First-principles data

r²SCAN gives Cu diffusion along the Σ19 (331)[1-10] symmetric tilt grain boundary in fcc Al (remark: this method missed its lab check) an activation energy for diffusion along [1$\bar{1}$0] (including any defect formation energy) of 0.19 eV, an activation energy for diffusion along [11$\bar{6}$] (including any defect formation energy) of 1.32 eV, an activation energy in the easiest direction minus the bulk value of -1.20 eV and a segregation-corrected activation energy difference, Q$_{gb}$ + E$_{seg}$ − Q$_{bulk}$ (easiest direction) of -1.54 eV. r²SCAN gives zirconium diffusing through bulk iridium (remark: this method missed its lab check) an overall diffusion activation energy (migration plus any defect formation) of 4.10 eV. GGA-PBEsol gives Br transport along the Σ11 (113)/[1$\bar{1}$0] symmetric tilt grain boundary in face-centred cubic Rh (remark: the same calculation in r2SCAN missed its lab check) an activation energy for diffusion along [1$\bar{1}$0] (including any defect formation energy) of 2.46 eV, an activation energy for diffusion along [33$\bar{2}$] (including any defect formation energy) of 3.26 eV, an activation energy in the easiest direction minus the bulk value of -0.86 eV and a segregation-corrected activation energy difference, Q$_{gb}$ + E$_{seg}$ − Q$_{bulk}$ (easiest direction) of -1.58 eV. GGA-PBEsol gives Cl diffusion along the coincident-site Cu(111)/Si$_3$N$_4$(0001) heterointerface (β-Si$_3$N$_4$) (matched at 9:1 surface cells, rotated by 0°, Si3N4 strained by -0.3% and -0.3%) (remark: the same calculation in r2SCAN missed its lab check; an idealized interface) an activation energy for diffusion along [$\bar{1}$01] (including any defect formation energy) of 1.55 eV and an activation energy for diffusion along [1$\bar{2}$1] (including any defect formation energy) of 1.55 eV. RPBE gives Sn diffusion along the coincidence interface of Ru(0001) with Ti-terminated TiN(111) (matched at 16:13 surface cells, rotated by 13.9°, TiN strained by 0.3% and 0.3%) (remark: the same calculation in r2SCAN missed its lab check; an idealized interface) an activation energy for diffusion along [2$\bar{1}$$\bar{1}$0] (including any defect formation energy) of 3.52 eV, an activation energy for diffusion along [01$\bar{1}$0] (including any defect formation energy) of 3.52 eV, an activation energy in the easiest direction minus the bulk value of -0.92 eV and a segregation-corrected activation energy difference, Q$_{gb}$ + E$_{seg}$ − Q$_{bulk}$ (easiest direction) of -1.66 eV. r²SCAN predicts that Si diffusion along the coherent interface of Rh(111) with Ru(0001) (matched at 1:1 surface cells, rotated by 0°, Ru strained by -0.6% and -0.6%) (remark: this method missed its lab check; an idealized interface) has an activation energy for diffusion along [$\bar{1}$01] (including any defect formation energy) of 2.64 eV, an activation energy for diffusion along [1$\bar{2}$1] (including any defect formation energy) of 2.64 eV, an activation energy in the easiest direction minus the bulk value of -0.22 eV and a segregation-corrected activation energy difference, Q$_{gb}$ + E$_{seg}$ − Q$_{bulk}$ (easiest direction) of -0.17 eV. GGA-PBEsol gives boron diffusing through bulk molybdenum (remark: the same calculation in r2SCAN missed its lab check) an overall diffusion activation energy (migration plus any defect formation) of 1.24 eV. rev-vdW-DF2 gives Cl diffusion along the coincidence interface of Cu(111) with two sheets of 2H-MoS2 (matched at 19:12 surface cells, rotated by 6.6°, MoS2 strained by -0.2% and -0.2%) (remark: the same calculation in r2SCAN missed its lab check; an idealized interface) an activation energy for diffusion along [$\bar{1}$01] (including any defect formation energy) of 1.00 eV, an activation energy for diffusion along [1$\bar{2}$1] (including any defect formation energy) of 1.00 eV, an activation energy in the easiest direction minus the bulk value of -0.38 eV and a segregation-corrected activation energy difference, Q$_{gb}$ + E$_{seg}$ − Q$_{bulk}$ (easiest direction) of -1.70 eV. RPBE predicts that Al diffusion along the coincidence interface of Cu(111) with N-terminated wurtzite AlN(000-1) (matched at 13:9 surface cells, rotated by 13.9°, AlN strained by -2.2% and -2.2%) (remark: the same calculation in r2SCAN missed its lab check; an idealized interface; the cell's two interfaces act on each other across the thin layer) has an activation energy for diffusion along [$\bar{1}$01] (including any defect formation energy) of 1.04 eV and an activation energy for diffusion along [1$\bar{2}$1] (including any defect formation energy) of 1.04 eV. r²SCAN predicts that Cl transport along the Σ11 (113)/[1$\bar{1}$0] symmetric tilt grain boundary in face-centred cubic Au (remark: this method missed its lab check) has an activation energy for diffusion along [1$\bar{1}$0] (including any defect formation energy) of 0.83 eV, an activation energy for diffusion along [33$\bar{2}$] (including any defect formation energy) of 1.07 eV, an activation energy in the easiest direction minus the bulk value of 0.09 eV and a segregation-corrected activation energy difference, Q$_{gb}$ + E$_{seg}$ − Q$_{bulk}$ (easiest direction) of -0.30 eV. RPBE predicts that interfacial diffusion of B at the Rh(111)/TaN(0001) coincidence interface with Ta-terminated WC-type TaN (matched at 16:13 surface cells, rotated by 13.9°, TaN strained by 1.5% and 1.5%) (remark: the same calculation in r2SCAN missed its lab check; an idealized interface) has an activation energy for diffusion along [$\bar{1}$01] (including any defect formation energy) of 1.76 eV, an activation energy for diffusion along [1$\bar{2}$1] (including any defect formation energy) of 1.76 eV, an activation energy in the easiest direction minus the bulk value of -0.29 eV and a segregation-corrected activation energy difference, Q$_{gb}$ + E$_{seg}$ − Q$_{bulk}$ (easiest direction) of -0.57 eV. GGA-PBEsol predicts that molybdenum diffusing through bulk ruthenium (remark: the same calculation in r2SCAN missed its lab check) has an overall diffusion activation energy (migration plus any defect formation) of 5.55 eV.